1. amorphous Ga-Zn oxide (Ga:Zn = 1:2), O atom (neighbours Ga at 1.84 Å (which has 4 O), Ga at 1.89 Å (4 O), Ga at 1.90 Å (4 O)), defect-free, quenched sample 2, 1 eV broadening, energy scale calibrated to ZnO's measured peak: r2SCAN with a full core hole (remark: such values missed their lab check; a learned potential made the glass) oxygen K-edge XAS onset (0.25 Mb cross-section threshold) 533.19 eV, centre of gravity of the oxygen K-edge X-ray absorption spectrum over 528–548 eV 538.77 eV, O K-edge XANES peak energy (peak 1 of 2) 535.2 eV, energy of the 2nd of 2 peaks in the O K-edge XANES 537.7 eV